Computed values

* TaNb2Mn3Co3Ga3 (Imm2): MACE-MPA-0 (machine-learned potential) incompressibility 185 GPa